Computed values

hydrogenated a-SiCN containing 39 atom % H (Si36N22C28H54 supercell), reaction Si-C + CH3OH → Si-OCH3 + H-C of one molecule with one Si-C bond, attack at the Si of one SiN1C3 unit, 1.9 Å bond taken as typical, leaving C attached to 1 H and 3 Si at 104°, 110° and 121° to this bond by transition-state theory on r²SCAN+rVV10 (remark: not checked against measurements; the glass is a bond-switching model; no tunnelling or back reaction) -> log10 of the prefactor in s⁻¹ (including the zero-point term, 900 °C) 11.0
Si2N2O (Cmc21), Al on Si's site, charge +1, spin 1, about C1 symmetry by PBEsol on HSE06 geometries -> net spin on all the Al atoms 0.00 electrons, net spin on all the N atoms 1.74 electrons, net spin on all the O atoms 0.27 electrons, net spin on all the Si atoms 0.00 electrons
a-SiO2 (4.1 Si-CH3/nm²), O atom (in O4Ru; bonded to Ru, and to Si of the surface) of reacted RuO4 (turned into CH3O4Ru (with CH3 from the slab, on Si)), adsorbed at a surface density of 0.69 × 10¹⁴ per cm² by HSE06 ΔSCF on r²SCAN+rVV10 geometries (remark: its lab check passed, but had no case like this; one small patch, and a learned potential made the glass; other products may be lower) -> core-level O 1s binding energy (from the vacuum level of the adsorbate-free surface, calibrated to one measured line) 537.01 eV, core-level O 1s binding-energy shift (relative to the substrate's own line) -0.27 eV
otherwise H-covered Si(001)-2×1, reaction SiH3* + H* → SiH2* + H2(g) (elimination from an adsorbed fragment; the group's H leaves with the other site's H) at the two atoms of one dimer (Si-SiH3 and Si-H), 2.36 nm² cell by transition-state theory on r²SCAN+rVV10 (remark: not checked against measurements) -> log10 of the rate constant of crossing the barrier in s⁻¹ (400 °C) -5.5, log10 of the rate constant of crossing the barrier in s⁻¹ (600 °C) -0.8, log10 of the rate constant of crossing the barrier in s⁻¹ (800 °C) 2.1, log10 of the rate constant of crossing the barrier in s⁻¹ (1000 °C) 4.1
one Li atom on suspended single-layer 1T-HfSe2 with a closest-spaced pair of V_Se, one per face, where the atom settles on the sheet by r²SCAN+rVV10 (remark: this method missed its lab check) -> distance from the sheet's mid-plane 2.27 Å
Zn_Al at the Σ5 (310)[001] STGB of CsCl-type RuAl, 1 solute atom per 0.84 nm² by RPBE (remark: not checked against measurements) -> Rice-Wang change in the work of separation per solute atom (negative if embrittling) (solute left where the cleavage finds it) -0.19 eV
intermediate that forms as HF cleaves the Si–O bond of an aqueous Si(OH)3-OSiF3 cluster representing SiO2, 3 further explicit waters, etchant at 1 mol/L, associative path; at this point: adduct by B3LYP-D4/C-PCM -> Si-O distance (bond to the leaving group) 1.763 Å, Si-F distance (new bond) 1.731 Å, angle between the new bond and the bond to the leaving group 178 degrees
sulfur incorporated at one Al lattice site 1.1 Å beneath the Al3Ti(110) surface (Al-terminated) by RPBE on rescaled rev-vdW-DF2 geometries (remark: the same calculation in rev-vdW-DF2 missed its lab check on pure metals) -> substitution energy (S taken from gaseous H2S minus H2, Al returned to solid Al) 0.21 eV, segregation energy (from the like site 4.0 Å deep, negative if this site is favored) 0.11 eV
an adlayer of acac on Mo(321), 1.67 nm² cell, acac: acetylacetonate by RPBE//rev-vdW-DF2 (remark: not checked against measurements) -> mean formation energy per adsorbate (0.6 per nm², against CH4(g), H2O(g) and H2(g)) 4.36 eV, mean formation energy per adsorbate (1.2 per nm², against CH4(g), H2O(g) and H2(g)) 4.37 eV, mean formation energy per adsorbate (1.8 per nm², against CH4(g), H2O(g) and H2(g)) 4.29 eV, mean formation energy per adsorbate (2.4 per nm², against CH4(g), H2O(g) and H2(g)) 4.33 eV, mean formation energy per adsorbate (3.0 per nm², against CH4(g), H2O(g) and H2(g)) 4.97 eV, mean formation energy per adsorbate (3.6 per nm², against CH4(g), H2O(g) and H2(g)) 5.46 eV
epitaxial Mg strained to the in-plane lattice of Ti(0001) by DFT (PBEsol) (remark: the same calculation in r2SCAN+rVV10 missed its lab check on wetting; the slab's magnetism may be an artefact) -> energy per atom to add monolayer 1 from the unstrained bulk metal (negative if it wets) -0.35 eV, energy per atom to add monolayer 2 from the unstrained bulk metal 0.00 eV, energy per atom to add monolayer 3 from the unstrained bulk metal 0.08 eV, change in surface energy from the first monolayer, against the bulk metal -0.78 J/m², binding energy per atom of the first monolayer against free atoms (positive if bound) 2.07 eV, energy per atom to bury the first monolayer under the substrate's top layer 0.82 eV
amorphous phase of In-Ga-Zn-O with 1:3:2 cation stoichiometry, O atom (neighbours Ga at 1.84 Å (which has 4 O), Ga at 1.84 Å (4 O), Zn at 2.00 Å (4 O)), sample from quench run 1, no defects, structurally rearranged to lower energy, line broadening of 1 eV, absolute energy scale set by the measured peak of ZnO by r²SCAN with half a core hole (remark: not checked against measurements; a learned potential made the glass) -> peak cross-section of the O K-edge absorption (the only peak) 1.40 Mb
gaseous CoCl2(SMe2)⁺, cation of: dichloro(dimethyl sulfide)cobalt by ωB97M-V//ωB97X-D3(BJ) (remark: a ground state's spin is unsure) -> ground-state spin multiplicity 5
free pair of neutral beryllium and xenon atoms, lowest state found, φ defined by V(r) = (Z_1Z_2e²/4πε_0r)φ(r) by scalar-relativistic r²SCAN (remark: not checked against measurements) -> screening function (0.4 Å apart) 0.115, screening function (0.45 Å apart) 0.0972, screening function (0.5 Å apart) 0.0823, screening function (0.6 Å apart) 0.0592, screening function (0.7 Å apart) 0.0429, screening function (0.8 Å apart) 0.0321
AlN(0001), with three F for every four top Al atoms, etch step *AlF + *N + HF(g) + H2O(g) → *AlF-F + *N-H + H2O(g) (HF splitting its H-F bond over AlF and N, with H2O as the proton's relay), site with one N having initial d(N–Al) = 1.91, 1.93, 1.94, 1.95 Å, cell area 1.00 nm² by r²SCAN+rVV10 (remark: one edge is a state of the slab's back; the polar slab has an unscreened field) -> highest occupied level of the slab (before the step, relative to vacuum) -8.38 eV, lowest unoccupied level of the slab (before the step, relative to vacuum) -4.91 eV
*CH3CH2CH3 → *CH3CH2CH2 + *H on NiSi2(111) (Si-terminated) by r²SCAN+rVV10//rev-vdW-DF2 (remark: not checked against measurements) -> reaction energy (each species adsorbed separately) -0.60 eV
gaseous Ta(NH2)2, name: diamidotantalum by PBE0-D3(BJ)//ωB97X-D3(BJ) -> electronic energy of the quartet relative to the doublet 0.10 eV
aqueous cleavage of the Si-Si bond of SiH-Si at a corner of a ten-atom cage cut from silicon and capped with H, as on a (111) face (a cluster model of silicon) by F⁻, 1 M etchant, 3 more waters treated explicitly, associative channel, distinct from the lowest-lying path found by LC-ωPBE-D3(BJ)/SMD//B3LYP-D4 (remark: this method missed its lab check; rough, as a constrained structure stands in for a saddle) -> Gibbs energy barrier at 25 °C (largest rise from the reactants or any minimum reached first) 132.1 kJ/mol
amorphous indium zinc oxide with an atomic In:Zn ratio of 1:1, In atom (bonded to 5 O at 2.03 to 2.21 Å), defect-free quenched configuration #3 by LAK on r²SCAN geometries (remark: such values missed their lab check, which had only other elements; a learned potential made the glass) -> quadrupole coupling C_Q of ¹¹⁵In -117 MHz
F⁻-induced Si–O bond scission in the SiO2 model cluster Si(OSiH3)2F-OSiH3 in water, 1 M etchant, 3 more waters treated explicitly, associative channel, distinct from the lowest-lying path found by PBE0-D3(BJ)/SMD//B3LYP-D4 (remark: this method missed its lab check) -> Gibbs energy barrier at 25 °C (largest rise from the reactants or any minimum reached first) 85.4 kJ/mol
gas-phase ion-pair formation e⁻ + GaMe2(NMe2) → GaMe(NMe2)⁺ + CH3⁻ + e⁻ by ωB97M-V//ωB97X-D3(BJ) (remark: not checked against measurements) -> thermochemical threshold energy at 0 K 9.33 eV
bixbyite In2O3 (Ia-3), P on O's site, in the growth that favours it most, with chemical potentials relative to the elements of -1.35 eV for P and -3.07 eV for O by r²SCAN with HSE06 band edges (remark: not checked against measurements) -> formation energy with Fermi level at valence band top (charge +1) 1.10 eV, formation energy with Fermi level at valence band top (charge -1) 6.92 eV
the gas-phase dissociative electron attachment e⁻ + HfHCl3 → HfHCl2 + Cl⁻ by r²SCAN-D4//ωB97X-D3(BJ) (remark: not checked against measurements) -> thermochemical threshold energy at 0 K 1.85 eV
gas-phase dissociative ionization e⁻ + Hthd → (CH3)3CC(OH)CHCO⁺ + tBu + 2 e⁻, parent molecule: 2,2,6,6-tetramethyl-3,5-heptanedione (enol) by ωB97M-V//ωB97X-D3(BJ) -> thermochemical threshold energy at 0 K 9.54 eV
germanium at the Σ5 (210)[001] symmetric tilt grain boundary in fcc copper, X_Cu substitutional at the GB, distance to GB plane 1.7 Å, one X atom per 0.86 nm² by r2SCAN meta-GGA (remark: this method missed its lab check) -> segregation energy from a substitutional site in bulk Cu (negative if bound) -0.14 eV